Compound  Symmetry  Case  Method  Remark  Result
CsY₂Au₆  P6/mmm  -  r2SCAN  -  modulus of rigidity 15 GPa; tensile modulus 40 GPa
Li₂Mg₅Ga₄Te₁₂  I4̄  -  r2SCAN  -  r2SCAN high-frequency relative permittivity 6.28
Cu₂C₃Se₂  P2₁/m  (001) facet  r2SCAN  -  surface energy σ 0.04 J/m²
Hf₆OsSb₂  P6̄2m  -  PBEsol  -  weighted surface energy of the Wulff shape 1.72 J/m²; surface area fraction of the dominant form on the equilibrium crystal shape 42 %; flatness of the Wulff construction 1; elongation of the Wulff shape 1.12; sphericity Ψ of the equilibrium particle shape 0.95; formation energy ΔEf for a 5 nm crystallite -0.226 eV per atom
LiNiAu₆  Fm3̄m  -  r2SCAN  -  modulus of rigidity 28 GPa; tensile modulus 78 GPa
InTi₃N₂  P6₃/mmc  (101̄0) facet  r2SCAN  -  surface energy σ 1.58 J/m²
TlAgMgHgSe₄  I4̄  -  HSE06  -  computed band gap Eg 0.62 eV
monoclinic barium carbonate  -  (001) facet  r2SCAN  -  ionization energy 5.38 eV
Rb2VSe3  C2/m  -  r2SCAN+rVV10  -  average volume per atom 33.0 Å3/atom
CdZnSb₂  P2₁2₁2₁  -  r2SCAN+rVV10  -  net spin moment 0.00 Bohr magnetons per atom
Li₁₈Cd₁₁Sn₉AsHS₃₉  P1  (001) facet  r2SCAN  -  surface energy σ 0.48 J/m²
AlMo(PO₄)₃  R3̄  -  r2SCAN  -  modulus of rigidity 50 GPa; tensile modulus 121 GPa
Mo₂FeB₂ (molybdenum iron boride)  P4/mbm  (301) facet  r2SCAN  -  work function φ 4.56 eV
Cs₅As₃O₁₀  C2/c  -  DD-r2SCANH with spin-orbit coupling  -  computed band gap Eg 7.57 eV
CsC6  P63/mmc  -  r2SCAN  -  net spin moment 0.00 Bohr magnetons per atom
Ca₄SmAsS₄  I4/m  -  r2SCAN  4f moments left out  net spin moment 0.00 Bohr magnetons per atom
Zn₄Ga₇O₄N₇HF  Pm  -  HSE06+D3  -  computed min. direct gap 2.30 eV; computed band gap including spin-orbit coupling 2.29 eV; ρ_calc 5.79 g cm⁻³; signed distance to the hull of all other phases (positive above) 19 meV per atom
Ba₃Sc₂Te₂O₁₂  Pn3̄m  -  r2SCAN  -  compression modulus 148 GPa
FeB-type YPt  -  (210) facet  PBEsol  -  surface energy σ 1.21 J/m²
BaSr₂Sn₂O₇  P4₂/mnm  -  HSE06  -  computed band gap Eg 3.65 eV
HfSiAs  Pnma  (102) facet  r2SCAN  -  surface energy σ 1.36 J/m²
Pd₄SiSb₇  R3  -  r2SCAN  -  average volume per atom 22.4 Å3/atom
BiZn₂O₂(PO₄)  Pnma  -  HSE06  -  computed band gap Eg 4.55 eV
monoclinic bismuth oxide  -  -  r2SCAN  -  r2SCAN high-frequency relative permittivity 5.92
Sr₂ZnGe  P2₁/m  -  r2SCAN  -  ΔHf -0.52 eV per atom
defect chalcopyrite zinc aluminum selenide  -  (103) facet  r2SCAN+rVV10  -  surface energy σ 0.77 J/m²
Sc₄TiN₄  I4/m  -  r2SCAN  -  compression modulus 177 GPa
NaY₂F₇  R3̄m  -  HSE06  -  computed band gap Eg 9.28 eV
Ca₂NiSi₃  C222₁  (110) facet, non-spin-polarized  r2SCAN  -  surface energy σ 0.98 J/m²
Dy₂Ru₂GaSi₃  P2₁/m  neutral Dy vacancy (V_{Dy}), Dy-rich conditions  r2SCAN  -  E_f 4.53 eV
MoCo2Zn  Fm-3m  -  r2SCAN  -  average volume per atom 12.3 Å3/atom
Sr₂CdTeO₆  P2₁/c  O vacancy (V_{O})  the study of a defect in HSE06 (with r2SCAN's lattice and size correction)  -  depth of the defect donor level from the conduction band edge (HSE06 hybrid functional) 1.30 eV; HSE06-calculated depth of the deepest anion vacancy defect level, measured from the nearer of the VBM and CBM 1.33 eV